| crystal | space group | system | method | remark | result |
|---|---|---|---|---|---|
| initially clean amorphous InGaZnO₄ with 1.7 O atoms per nm² each replaced by 2 Cl | - | cell area 1.16 nm² | RPBE//r2SCAN+rVV10 | one patch of a glass that a learned potential made | vacuum-level shift ΔE_vac from the unmodified surface, with the slab-interior potential as reference 0.49 eV |
| wurtzite GaN | - | (0001) film at -3% biaxial strain, single domain | DFT (PBEsol) | not checked against measurements | piezoelectric stress constant e33 0.46 C m⁻²; piezoelectric stress constant e31 -0.72 C m⁻²; piezoelectric stress constant e15 -0.45 C m⁻²; effective e31 of a clamped film -0.83 C m⁻² |
| zinc-blende BP | F-43m | interstitial Cr, neutral, 1e20 defects/cm³ | HSE06 (partly with r2SCAN force constants) + T-matrix and Boltzmann transport | the same calculation in r2SCAN missed its lab check; from a small supercell, whose images affect the defect strongly | defect contribution to the mean phonon scattering rate at 1.5 THz 0.13 ns⁻¹; defect contribution to the mean phonon scattering rate at 2 THz 0.43 ns⁻¹; defect contribution to the mean phonon scattering rate at 3 THz 2.5 ns⁻¹; defect contribution to the mean phonon scattering rate at 4 THz 9.5 ns⁻¹; defect contribution to the mean phonon scattering rate at 6 THz 110 ns⁻¹; defect contribution to the mean phonon scattering rate at 8 THz 220 ns⁻¹ |
| MoSi₂(101̄1) surface reaction SiBrI₂* → SiBrI* + I* (hexagonal crystal structure, Si-terminated slab) | - | - | rev-vdW-DF2 | the surface itself rearranges | silicon-iodine distance in the activated complex (bond being broken) 3.04 Å; imaginary frequency of the transition state (magnitude, rigid slab) 101 cm^-1; net charge on the adsorbate at the saddle point (Bader partitioning) -0.39 e; zero-point energy correction to the forward activation energy -0.01 eV |
| fluorine-passivated Si(100)-2×1 surface with one fluorine atom on each dimer atom | - | etch step F2(g) → F (on a further Si and a further Si) + F (on the site's neighbour Si), with the surface's Si-Si parted (the first reaction of F2 near the Si-Si back bond of (*Si)2(*SiF)SiF; biaxially strained by +2%), in-plane cell area of 1.23 nm² | HSE06-D3(BJ)//r2SCAN+rVV10 | its k-points omit Γ, so the gap may be too wide | computed pre-reaction bandgap of the thin slab with surface states 1.84 eV; vacuum-referenced highest occupied eigenvalue of the slab prior to the step -7.25 eV; E_LUMO − E_vac of the slab before reaction -5.41 eV; computed E_gap (thin slab, incl. surface states, products adsorbed) 1.66 eV |
| baddeleyite (ZrO₂) | - | substitutional ruthenium impurity at the zirconium site, charge -2, atom: O with 3 Zr at 2.12 to 2.24 Å and 1 Ru at 2.34 Å, 2.3 Å from the defect | HSE06 ΔSCF on r2SCAN geometries | such values missed their lab check | oxygen 1s core-electron binding energy minus its value at the same site in the defect-free lattice -0.88 eV; ΔEB(O 1s) relative to the perfect-crystal O site average -0.63 eV |
| gas-phase dissociative ionization e⁻ + 1,3-C4F6 → C2F3⁺ + C2F3 + 2 e⁻ | - | parent molecule: hexafluoro-1,3-butadiene | CCSD(T)//ωB97X-D3(BJ) | a ground state's spin is unsure | 0 K thermochemical limit for the reaction 15.54 eV |
| a-InGaZnO (In:Ga:Zn = 1:1:4) | - | Zn atom (bonded to 5 O; 2.35 Å from the defect) at interstitial H (charge +1; as a hydroxyl; nearest metals Zn at 2.3 Å, Zn at 2.4 Å, Zn at 2.4 Å, In at 2.5 Å and Zn at 2.6 Å) | DFT (r2SCAN) | not checked against measurements; a learned potential made the glass; includes a lasting rearrangement of the glass; without the cell's charged background, about 0.2 eV higher per unit of positive charge; with the core hole its sign may differ | initial-state Zn 1s core-level shift (CLS) from the mean Zn binding energy in the defect-free film 0.19 eV; ΔEB(Zn 1s, initial state) with respect to the same site in the defect-free cell 0.32 eV |